PBEsol predicts that a $\mathrm{Au_{Ti}}$ center in hcp Ti (remark: this method missed its lab check) has a minimum principal component of the elastic dipole tensor (positive = expansive) of -1.6 eV, an intermediate principal elastic dipole component (sign convention: positive = expansive) of -1.6 eV and a highest principal component of the elastic dipole tensor, P$_{max}$ (positive for expansion of the host) of 0.3 eV. r2SCAN gives the $\mathrm{C_{i}}$–$\mathrm{H_{i}}$ complex in Si-I (in its lowest form at each charge) a minimum principal component of the elastic dipole tensor for q = 0 (positive = expansive) of -3.8 eV, an intermediate eigenvalue of the elastic dipole tensor in charge state 0 (positive for lattice expansion) of 5.4 eV and a largest principal value of the elastic dipole tensor in charge state 0 (positive for lattice expansion) of 15.4 eV. HSE06 gives a $\mathrm{As_{Al}}$ center in wurtzite AlN (in its lowest form at each charge) (remark: not checked against measurements) a lowest of the three principal elastic dipole components, charge -2, Fermi level pinned to the VBM (positive = lattice dilation) of 11.6 eV, an elastic dipole P$_{mid}$ (intermediate eigenvalue, positive for outward expansion of the crystal), charge -2, E$_{F}$ = VBM of 19.9 eV and a P$_{max}$(q = -2, E$_{F}$ = E$_{VBM}$), largest eigenvalue of the elastic dipole tensor (positive = expansion) of 26.3 eV. DD-r2SCAN gives interstitial H in β-Si3N4 [P63/m] (in its lowest form at each charge) (remark: not checked against measurements) a lowest of the three principal elastic dipole components, charge -1, Fermi level pinned to the VBM (positive = lattice dilation) of 3.0 eV, an elastic dipole P$_{mid}$ (intermediate eigenvalue, positive for outward expansion of the crystal), charge -1, E$_{F}$ = VBM of 4.9 eV and a P$_{max}$(q = -1, E$_{F}$ = E$_{VBM}$), largest eigenvalue of the elastic dipole tensor (positive = expansion) of 12.7 eV.